When the Pt-Pd-Ni compound Pt3PdNi4 in Pmm2, #25 is calculated with MGGAC, the net moment is 0.61 μB/atom. We ran DFT-LDA on the Ag-Pb compound Ag7Pb in Fm-3m, #225 and found that its bulk modulus is 119 GPa. When TaB2F8 in C2/m, #12 is calculated with r2SCAN+D3(BJ), the density of states within about 0.4 eV of the Fermi level is 0.424 states/eV per atom. We ran PBEsol+DMFT on the V-Mn-Fe-Ga compound VMnFeGa in P42/mmc, #131 and found that its largest lasting moment of a d shell in the paramagnet is 0.810 μB, its largest instantaneous moment of a d shell is 2.086 μB and its mass enhancement of the quasiparticles is 1.770. We ran MS1 on the W-Ir-Co compound WIr2Co in I4/mmm, #139 (FM configuration) and found that its density of states within about 0.4 eV of the Fermi level is 0.498 states/eV per atom, its spin polarisation near the Fermi level is -5.73 % and its largest spin moment on one atom is 1.765 μB. When NaYbO2 in R-3m is calculated with DFT (PBEsol) (remark: doubtful), the hole mass (harmonic mean over directions) is 0.909 m_e. We ran PBEsol+DMFT on strontium copper oxide (SrCu2O3) in Pmmn, #59 ((010)-plane biaxial strain: +0.8%) and found that its largest lasting moment of a d shell in the paramagnet is 0.791 μB and its largest instantaneous moment of a d shell is 0.919 μB. We ran WC on calcium copper oxide (CaCuO2) in P4/mmm, #123 and found that its density of states within about 0.2 eV of the Fermi level is 0.177 states/eV per atom and its mean Fermi velocity is 6.655 10⁵ m/s. When trirutile Li2TiF6 ((100)-plane biaxial strain: +0.8%) is calculated with DFT (PBEsol), the hole mass (harmonic mean over directions) is 3.659 m_e, the energy relative to the unstrained cell is 0.056 meV/atom and the mean in-plane stress, positive in tension is 0.707 GPa. When scandium uranium cobalt germanide (Sc3UCo6Ge2) in P3m1, #156 ((0001) plane strained biaxially by +3%, remaining dimensions unchanged) is calculated with DFT (PBEsol), the density of states within about 0.4 eV of the Fermi level is 1.127 states/eV per atom, the energy relative to the unstrained cell is 26.51 meV/atom and the mean in-plane stress, positive in tension is 9.501 GPa. When AuGeSb in F-43m, #216 (uniaxial [110] strain of +3%, laterally clamped) is calculated with r2SCAN-L, the density of states within about 0.2 eV of the Fermi level is 0.292 states/eV per atom, the mean Fermi velocity is 7.150 10⁵ m/s, the energy relative to the unstrained cell is 4.443 meV/atom and the uniaxial stress, positive in tension is 2.283 GPa. We ran TPSS on the Y-Pd-Bi compound YPd2Bi in P4/mmm, #123 (P4/mmm-type order, 67% pairs of dissimilar atoms) (remark: doubtful) and found that its density of states within about 0.4 eV of the Fermi level is 0.512 states/eV per atom.